Computed values

| Compound | Symmetry | Case | Method | Remark | Result |
|---|---|---|---|---|---|
| Si–H bond scission by HF(aq) in the SiH₂(GeH₃)–H cluster model of SiGe | - | 1 M etchant, 3 more waters treated explicitly, associative channel | B3LYP-D4/C-PCM | this method missed its lab check | rise in G at 25 °C evaluated between the same two points as the ωB97M-V barrier 96.1 kJ/mol |
| TaBr₃* → TaBr₂* + Br* on the Al-terminated Al₃Ta(110) surface | - | - | harmonic transition-state theory on optB88-vdW//rev-vdW-DF2 | the same calculation in rev-vdW-DF2 missed its lab check on barriers | log10(k_1/s⁻¹), forward step, T = 200 °C 9.6; log10(k_1/s⁻¹), forward step, T = 300 °C 10.1; log10(k_1/s⁻¹), forward step, T = 400 °C 10.5; log₁₀(k_−1/s⁻¹), reverse step, per site with θ = 1 for each reacting adsorbate, T = 300 °C 8.8 |
| gas-phase reaction ZnCl(NMe2) → ZnCl + NMe2 | - | - | PBE0-D3(BJ) | - | d(Zn-N) to the leaving ligand in the reactant 1.789 angstrom; total Wiberg-Mayer bond order to the leaving ligand 0.54; relaxed force constant of the cleaved bond, before cleavage 330 N/m; sum of Bader atomic charges over the leaving ligand in the reactant -0.50 e; electronic dissociation energy with fragments kept at their geometries in the reactant 273 kJ/mol |
| the reaction SiH3OC(CH3)(CHC(CH3)(O))* → acac* + SiH3* on Si-terminated IrSi(011) (axes b < a < c) | - | acac: acetylacetonate | optB88-vdW//rev-vdW-DF2 | not checked against measurements; a lower, chelated state may have been missed | reaction energy E_rxn, non-interacting separate adsorbates -1.07 eV |
| bare Cu(111) | - | reaction [C2F3O2]* + HfCp(NMe2)3 → NMe2* + [C2F3O2]Hf(C5H5)(NMe2)2* (HfCp(NMe2)3 = (cyclopentadienyl)tris(dimethylamido)hafnium) at a full inhibitor layer of CF3COOH (bound by CF3COOH → C2O2F3* + ½ H2; 6.1 per nm²), 1.48 nm² cell | rev-vdW-DF2//r2SCAN+rVV10 | not checked against measurements; a surface atom is drawn up, over an unknown barrier; an unconfirmed saddle; its electronic state is in doubt | apparent barrier (transition state vs. separated reactants) 1.18 eV |
| NH3 adsorbed on Co/Si-terminated CoSi(100) | - | - | detailed balance with unit sticking on rev-vdW-DF2 | this method missed its lab check on binding energies | log10(k_des/s⁻¹) at 200 °C 3.8; log10(k_des/s⁻¹) at 300 °C 5.9; log10(k_des/s⁻¹) at 400 °C 7.3 |
| Si | Fd3̄m, #227 | Mg dopant at an Si lattice site, 1/2⟨110⟩{001} Lomer edge dislocation,, Burgers vector 1/2⟨110⟩, line along ⟨110⟩, glide plane (001), core structure: 5/7 ring, one defect per 15.4 Å of line | dielectric-dependent r2SCAN hybrid on r2SCAN geometries | the same calculation in r2SCAN missed its lab check; the crystal between the cell's cores is strongly sheared | dislocation binding energy of the defect with charge -1, positive if attractive 2.00 eV |
| TiCl4 adsorbed on amorphous HfO2 with 6.7 F per nm² | - | coverage 0.84 per nm², intact | ωB97M-V//r2SCAN+rVV10 | not checked against measurements; one small patch, and a learned potential made the glass; the surface is metastable, as it has a lower form; a bond of the surface opens | ΔE_ads (negative means binding) -1.32 eV |
| β-Si₃N₄(0001) with a mixed termination of 6.0 NH and 6.0 Cl per nm² | - | etch step (*N)2(*NH)SiCl + HF(g) + NH3(g) → (*N)2(*NH)SiF + HCl(g) + NH3(g) (HF replacing Cl, with NH3 as the proton's relay), simulation cell of 1.50 nm² | HSE06-D3(BJ)//r2SCAN+rVV10 | one edge is a state of the slab's back | computed band gap of the thin slab before the reaction step, including surface states 4.97 eV; E_HOMO (slab, before reaction, vs. vacuum) -7.06 eV; lowest unoccupied orbital energy of the initial slab on the absolute vacuum scale -2.09 eV; computed gap between the highest occupied and lowest unoccupied levels of the thin slab, surface states included, after the step and loss of any gaseous product 4.97 eV; vacuum-referenced energy of the slab's highest occupied state after reaction and desorption of any volatile product -7.06 eV; E_LUMO − E_vac of the slab (after the step, any gaseous product desorbed) -2.09 eV |
| bare Au(111) surface | - | ordered monolayer of the phosphonic acid C8H19O3P (R-PO(OH)2 → RPO3* + H2, R = octyl), packing density 4.58 molecules/nm², 1 per supercell | rev-vdW-DF2 | without the herringbone reconstruction | number of gauche torsions along the tails, N_g 0 per cell; mean number of surface anchoring bonds 3 per molecule; mean bond length between adsorbate O and surface Au 2.13 angstrom |
| substitutional defect B_Se in an unsupported InSe sheet one monolayer thick | - | - | rev-vdW-DF2 | not checked against measurements | formation energy when neutral (from α-B and solid Se) 4.26 eV |
| bare Ni(110) following hydrogen adsorption, 2.9 × 10¹⁴ cm⁻² H added | - | reaction 1/2 H2(g) → H(surface), surface area of 0.68 nm² per cell | r2SCAN+rVV10 | this method missed its lab check; its electronic state is in doubt | ΔE_r averaged over coverage from 0 to this value -0.50 eV; mean energy of reaction for raising the coverage from 1.5 per nm² to this value -0.51 eV |
| gas-phase Mo(C₄H₆)(CO)₃ fragmentation yielding Mo(C₄H₆)(CO)₂ and CO | - | ligand: butadiene | PBE0-D3(BJ)//ωB97X-D3(BJ) | not checked against measurements | ΔE_diss(0 K) 1.99 eV |
| rupture of the silicon–oxygen bond of the low-k organosilicate model compound Si(CH₃)₂(OH)-OSiH₃ by HF in an aqueous medium | - | 1 M etchant, 3 more waters treated explicitly, associative channel | ωB97M-V/C-PCM//B3LYP-D4 | this method missed its lab check | Gibbs free energy barrier at 25 °C (largest rise from the reactants or any preceding minimum) 95.1 kJ/mol; decadic logarithm of the Eyring–Polanyi rate per bond in s⁻¹ at 25 °C with etchant at 1 mol dm⁻³ -3.9 |
| interstitial hydrogen in amorphous indium gallium zinc oxide (In:Ga:Zn = 1:4:1) | - | -1 charge state, OH with O bonded to Ga×2 (1.91/1.98 Å), d(H···O) = 1.81 Å to the next O | r2SCAN | a learned potential made the glass; this method's wavenumbers just missed their lab check | harmonic ν(O-H) 3253 cm⁻¹; O–H bond distance 0.988 angstrom; net atomic charge of H from Bader analysis 0.62 e |
| gaseous Fe(CO)4(CNMe) | - | name: tetracarbonyl(methyl isocyanide)iron | ωB97M-V//ωB97X-D3(BJ) | not checked against measurements; far from the other functionals; the double hybrid and the other functionals disagree | adiabatic IE 6.50 eV |
| gas-phase dissociative electron attachment e⁻ + Mg(OH)(OiPr) → Mg(OH)⁻ + OiPr | - | - | CCSD(T)//ωB97X-D3(BJ) | not checked against measurements | 0 K thermochemical threshold energy 3.09 eV |
| a 4-atom Pt cluster on monolayer h-BN | - | unreacted with the surface | HSE06+D3(BJ)//r2SCAN+rVV10 | the same calculation in r2SCAN+rVV10 missed its lab check; a much lower form may have been missed; the flat form may be barely stable, or a saddle | energy of the heaped or upright form less the flat-lying form -2.23 eV |
| near-interface oxygen vacancy in a-ZrO₂/a-Al₂O₃ | - | 0.9 Å into the amorphous Al2O3 from interface 1, total charge +1, reaction: H in the O vacancy → the vacancy + H on a nearby anion | HISS + transition-state theory with a kT/h prefactor | one path at one site in one model; not checked against measurements | base-10 logarithm of the zero-point-corrected forward rate in s⁻¹ at 125 °C -28.5; base-10 logarithm of the zero-point-corrected forward rate in s⁻¹ at 400 °C -11.4 |
| the aqueous cleavage of the In-O bond of In(OH)2(H2O)-OIn(OH)2(H2O) (a cluster model of In2O3) by HF | - | 3 further explicit waters, etchant at 1 mol/L, an alternative to the lowest path found, a path on which the metal first binds the new group | ωB97M-V/SMD//B3LYP-D4 | this method missed its lab check; the metal has fewer neighbors than in many solids, so may react far more easily than its film; the metal may hold too few waters; ωB97M-V's barriers on metals are below measured ones; forms with a further bridge, which can be much lower, were left out | Gibbs free energy barrier at 25 °C (largest rise from the reactants or any preceding minimum) 65.9 kJ/mol |
| Mo(CO)₆ adsorbed on the clean anatase TiO₂(101) surface | - | undissociated, 0.86 molecules/nm² | RPBE-D3//r2SCAN+rVV10 | not checked against measurements | ΔE_ads (negative means binding) -0.55 eV |
| aqueous conversion of [Ru(HO2)2(H2O)4]²⁺ (octahedral, singlet, ligand bound by 2 O, protonated at O ×2) to [Ru(HO2)2(H2O)4]²⁺ (octahedral, triplet, ligand bound by 2 O, protonated at O ×2) | - | ligand, in any protonation state: peroxide | r2SCAN-D4/SMD//B3LYP-D4 with no outer waters | not checked against measurements | standard ΔG at 25 °C 25.9 kJ/mol |
| P_Co in CoSi₂(110) (Co/Si-terminated, site depth 1.9 Å) | - | - | rev-vdW-DF2 | this method missed its lab check on pure metals | ΔE for host + PH₃(g) → host with P replacing one Co + 3/2 H₂(g) + Co(s, ferromagnetic) 1.15 eV; solute segregation energy (zero at the corresponding site 3.8 Å deep, negative where this site is more stable) -0.20 eV |
| bare Ru(0001) versus amorphous SiO2 with 4.1 OH per nm² | - | initial uptake of tricarbonyl(1,3-cyclohexadiene)ruthenium after the inhibitor trimethoxy(propyl)silane (100 Pa; a full layer wherever it stays), precursor at 10 Pa | transition-state theory on optB88-vdW//r2SCAN+rVV10 (no better than guessing on published processes) | r2SCAN+rVV10 missed its lab check on sticking probabilities; first steps on ideal surfaces, not a film's selectivity; one patch of a glass that a learned potential made; the slab has a lower form; this approach missed its lab check on selectivity; uptake on Ru(0001) is rough; uptake on SiO2 may be too low | log10 of the uptake rate ratio of Ru(0001) to SiO₂ at 250 °C 3.2; log10 of the uptake rate ratio of Ru(0001) to SiO₂ at 350 °C 2.4 |
| dissociative electron attachment to gas-phase RhOI yielding I⁻ and RhO | - | - | CCSD(T)//ωB97X-D3(BJ) | not checked against measurements; some of this molecule's thresholds have a large triples correction | 0 K thermochemical threshold energy -0.62 eV |
| dissociation of adsorbed CH₃CH(CH₃)NCHCHNC(CH₃)CH₃ into adsorbed CH₃CH(CH₃)NCHCHNC(CH₂)CH₃ and H on the Ni/Si-terminated NiSi(111) surface | - | - | harmonic transition-state theory on r2SCAN+rVV10//rev-vdW-DF2 | the same calculation in rev-vdW-DF2 missed its lab check on barriers; the surface itself rearranges | log10(k_1/s⁻¹), forward step, T = 200 °C 3.7; log10(k_1/s⁻¹), forward step, T = 300 °C 5.3; log10(k_1/s⁻¹), forward step, T = 400 °C 6.5 |
| Pd₂Si | P6̄2m, #189 | isolated 0.55 nm thick (0001) slab, 3 atomic planes, top and bottom Pd/Si-terminated and truncated 1.75 Å above the next Pd/Si plane | PBEsol on rescaled r2SCAN geometries | - | density of states at the Fermi level 0.792 states/(eV atom) |
| p(2×1)-O/Mo(110) (0.5 ML, threefold hollow) | - | Ru atom (bonded to 6 C, and to 2 O and Mo of the surface) of intact adsorbed (benzene)(1,3-cyclohexadiene)ruthenium, adsorbate coverage of 0.89 per nm² | r2SCAN ΔSCF on r2SCAN+rVV10 geometries | its lab check passed, but had no case like this; partly dissociated, with a bond stretched by over 18%; its calibration, in a metal, may not carry over; at best metastable, as a reacted form is lower; less sure for a transition metal in a compound | E_B(Ru 3d5/2) (E_F = 0, calibrated to one experimental line) 279.83 eV |
| the gas-phase dissociative electron attachment e⁻ + Ta(SH)5 → Ta(SH)4⁻ + SH | - | - | B2GP-PLYP-D3(BJ)//ωB97X-D3(BJ) | not checked against measurements; a ground state's spin is unsure | 0 K thermochemical threshold energy 1.36 eV |
| Cu_4 on O-terminated TiN(111), O filling every site of the next N layer | - | lowest-energy isomer identified, without surface reaction | PBEsol | the same calculation in r2SCAN+rVV10 missed its lab check; an idealized termination | E_b/n relative to isolated adatoms (positive = attractive) 0.58 eV; adatom detachment energy (one atom, final state an isolated adatom) 0.98 eV; formation energy per atom relative to the bulk metal 1.49 eV; mean adsorption energy per atom relative to free atoms (positive = exothermic) 2.58 eV; splitting energy into 2-atom + 2-atom adsorbed clusters 2.69 eV |
| the gas-phase dissociative electron attachment e⁻ + SnH3Ph → SnH2Ph + H⁻ | - | - | CCSD(T)//ωB97X-D3(BJ) | not checked against measurements | 0 K thermochemical threshold energy 2.47 eV |
| an isolated pair of neutral N and O atoms | - | lowest electronic state found, relative to the separate atoms | scalar-relativistic MP2 | not checked against measurements | interaction energy at a separation of 0.05 Å 11574.8 eV; interaction energy at a separation of 0.07 Å 7408.8 eV; interaction energy at a separation of 0.1 Å 4439.1 eV; interaction energy at a separation of 0.125 Å 3123.1 eV; interaction energy at a separation of 0.15 Å 2290.2 eV; interaction energy at a separation of 0.2 Å 1344.7 eV |